Computed values

GeSi3 (space group P-4m2, #115) (shear strain of +1.5% between the [110] and [001] directions) was studied in Tersoff (force field), where its energy relative to the unstrained cell equals 1.002 meV/atom and its shear stress equals 1.043 GPa.
NaN3 (space group R-3m) (+1.6% biaxial strain in the (0001) plane, other dimensions held) was studied in r²SCAN, where its energy relative to the unstrained cell equals 0.552 meV/atom and its mean in-plane stress, positive in tension equals 0.764 GPa.
Within AM05+U, MgZnO2 (space group P4/mmm) (+3% shear strain between [001] and [100]) is found to have an energy relative to the unstrained cell of 3.207 meV/atom and a shear stress of 3.706 GPa.
cubic ZnS (+2% (001) biaxial strain, out-of-plane dimension fixed) was studied in PET-OMAD-S (machine-learned potential), where its energy relative to the unstrained cell equals 7.569 meV/atom and its mean in-plane stress, positive in tension equals 3.027 GPa.